tetragonal SnIr2Hf2Te (I-42d) by DFT-PBE => average volume per atom 21.4 Å3/atom
orthorhombic AlTi2Sc3Ge2 (Cmcm) by DFT-PBE => net magnetic moment μ 0.14 Bohr magnetons per atom
trigonal Al3Cl (P3m1) by r2SCAN+rVV10 => ΔH_f -0.05 eV per atom
K2MnO2 (Ibam) by DFT-HSE06 => ΔH_f -1.46 eV per atom
cubic Al2Na (Fd-3m) by DFT-r2SCAN => mass density 2.07 g/cm³, energy relative to competing phases 39 meV per atom, cohesive energy E_c 2.71 eV per atom, density of states at the Fermi level 0.42 per eV per atom
rhombohedral V2LuRbO7 (R3) by DFT-r2SCAN => bulk elastic modulus 27 GPa
rhombohedral Cu3ZnO6H6Cl2 (R-3m) by DFT-PBEsol => bandwidth of the frontier d states 1.21 eV, largest hopping integral in the frontier d bands 0.162 eV, dimensionality of the network of ions linked by large transfer integrals 2, energy spread of the frontier d-orbital levels 0.00 eV
RuBr3 (R-3) by r2SCAN+rVV10 => ΔH_f -0.40 eV per atom [lab value: RuBr3 (phase not stated): formation enthalpy = -138 kJ/mol (298.15 K)]
monoclinic TiLa2CaO6 (P2_1/c) by DFT-r2SCAN => ΔH_f -3.58 eV per atom
tetragonal Mn2Sr5Na4Te9 (I4/mmm) by DFT-r2SCAN => site magnetic moment (max.) 4.24 μ_B, magnetization 0.00 T, energy by which FM order is favored over the best competing order -168 meV per magnetic atom
cubic TiPaRa2O6 (Fm-3m) by DFT-r2SCAN => site magnetic moment (max.) 0.62 μ_B, magnetization 0.00 T, energy by which FM order is favored over the best competing order -13 meV per magnetic atom
tetragonal RhPdMn2Te2 (P-4m2) by DFT-r2SCAN => net magnetic moment μ 1.51 Bohr magnetons per atom